DFT results

* Tm₂ZnS₄ (Pnma, No. 62): DFT-PBE heat of formation -1.72 eV per atom
* BaGd₂ZnO₅ (Pnma, No. 62): r2SCANh theoretical direct gap Eg^dir 4.36 eV